Calculations on the point defect Mn(i) in orthorhombic germanium monoselenide with r²SCAN+rVV10 (remark: this charge state isn't settled) yield a nearest-neighbor Mn-Se distance (charge state +2) of 2.47 angstrom, a nearest-neighbor Mn-Se distance (charge state 0) of 2.44 angstrom and a nearest-neighbor Mn-Ge distance (charge state -1) of 2.43 angstrom.